First-principles data

Q: What does BEEF-vdW give for P substituting for S (next to 1 Cd and 3 Mg) in Mg2Cd3S3Se2 in Cm (1 in 9) (remark: doubtful: it includes the strain energy of another functional's geometry)?
A: The substitution energy is 3.03 eV.

Q: What does r2SCAN meta-GGA give for the BaRh2Zn(11-20) surface in R-3m (6.6 Å thick film)?
A: The average nearest-neighbor distance is 2.603 Å, the film thickness (nucleus to nucleus) is 4.794 Å and the minimum nearest-neighbour distance is 2.467 Å.

Task: estimate the DFT (PBEsol) result for Ge_{Mo} in β-ZnMoO4 (substitution level 1/4).
Answer: substitution energy 5.46 eV

Task: estimate the r2SCAN meta-GGA result for Hf5RuRh4 in P4/mmm.
Answer: V/N 17.1 Å^3/atom